Simulation summary

| Crystal | Symmetry | Case | experimental value | Functional | Result |
|---|---|---|---|---|---|
| zirconium nitride fluoride (ZrNF) | R-3m | - | - | r2SCAN+rVV10 | theoretical density 5.89 g/cm3; cohesive energy (E_coh) 6.75 eV per atom |
| HgSnF6 | R-3 | - | - | r2SCAN+rVV10 | theoretical density 6.20 g/cm3; decomposition energy (negative if stable) -23 meV atom⁻¹; cohesive energy (E_coh) 3.52 eV per atom |
| Sr2CoTaO6 | Fm-3m | - | - | r2SCAN+U | volume per atom 11.7 Å³ per atom |
| PtGaSi | Pnma | wavelength: 633, thickness: 10 | - | PBE, from the optical spectrum | Drude plasma energy ħω_p 6.29 eV |
| PtYH₃ | Pm-3m | - | - | PBEsol | volume per atom 10.0 Å³ per atom |
| YCrB4 | Cmmm | - | - | r2SCAN, from the Fermi surface | mean plasma energy ħω_p 0.63 eV |
| LaCa₂GeN | P4/mmm | - | - | r2SCAN | theoretical density 4.40 g/cm3; decomposition energy (negative if stable) -31 meV atom⁻¹; cohesive energy (E_coh) 4.43 eV per atom; density of states at the Fermi level 0.02 per eV per atom |
| lithium thioantimonate (Li₃SbS₄) | Pmn2₁ | - | - | HSE06 | calculated minimum direct band gap 3.42 eV |
| Ba₃GeO | Pnma | temperature: 300 | - | r2SCAN+rVV10 | largest eigenvalue of κ_lat (r2SCAN, phonon BTE, T = 300 K) 1.22 W m-1 K-1; κ_lat along the lowest-conductivity axis (T = 300 K, BTE, r²SCAN) 1.12 W m-1 K-1; highest-to-lowest directional ratio of lattice thermal conductivity κ_l at room temperature obtained by solving the BTE with r2SCAN force constants 1.08; isotopically pure average lattice thermal conductivity at room temperature (r2SCAN, BTE) 1.17 W m-1 K-1; mean fractional phonon linewidth ⟨Γ/ω⟩ at room temperature from vdW-corrected r²SCAN 5.3 %; relative coherence contribution to the lattice thermal conductivity at room temperature (dispersion-corrected r2SCAN) 20 % |
| SnBi₂S₄ | R-3m | - | - | r2SCAN | ε_inf 14.27 |
| LiSnP | P63mc | - | - | r2SCAN | volume per atom 22.6 Å³ per atom |
| PtC₂N₂ | Cm | - | - | HSE06, on the structure from r2SCAN, of the electrons alone, at long wavelengths | birefringence at the HSE06 level 0.516; index of refraction calculated with HSE06 1.805 |
| WVLiO₆ | R3 | - | - | HSE06 | calculated minimum direct band gap 3.91 eV |
| ZrTlS₂ | R-3m | - | - | PBEsol | formation energy from the elements -1.21 eV per atom |
| beryllium telluride (BeTe) | F-43m | - | refractive index 2.65 (at 589 nm) | HSE06, on the structure from r2SCAN, of the electrons alone, at long wavelengths | birefringence at the HSE06 level 0.000; index of refraction calculated with HSE06 2.605 |
| Mg5CuHg3 | P-31m | - | - | r2SCAN | theoretical density 7.50 g/cm3; cohesive energy (E_coh) 1.70 eV per atom; density of states at the Fermi level 0.319 per eV per atom |